DFT results

When Pb₂HfTiO₆ in No. 99 (biaxial ε∥ = -0.8%, (001) plane) is calculated with PBEsol, the hole effective mass (harmonic mean over directions) is 0.529 mₑ.

We ran PW91 on Mg₄S₃Te in No. 6 (uniaxial [010] strain of +1.5%) and found that its hole effective mass (harmonic mean over directions) is 0.716 mₑ.

We ran PBE on wurtzite CdTe in P63mc (-1% biaxial strain in the (0001) plane) and found that its hole effective mass (harmonic mean over directions) is 0.165 mₑ, its ΔE vs. the undeformed cell is 1.746 meV per atom and its mean in-plane normal stress in the tension-positive convention is -0.667 GPa. Measurements on unstrained CdTe (zincblende, F-43m) find a hole mass of 0.66 m_e.

We ran PBE on Zn4SSeTe2 in Pm and found that its hole effective mass (harmonic mean over directions) is 0.182 mₑ.

We ran PBE on ScY₂Al₂N₅ in No. 160 and found that its hole effective mass (harmonic mean over directions) is 2.489 mₑ.

We ran PBEsol on BaSrHf₂O₆ in No. 225 (remark: doubtful) and found that its hole effective mass (harmonic mean over directions) is 1.214 mₑ.

We ran PBE+D3(BJ) on Ge2CO2 in I-4m2 (remark: doubtful) and found that its hole effective mass (harmonic mean over directions) is 0.652 mₑ.

When ScPb₂TaO₆ in No. 25 (uniaxial [001] strain of +2%) is calculated with PBE (remark: doubtful), the hole effective mass (harmonic mean over directions) is 0.622 mₑ.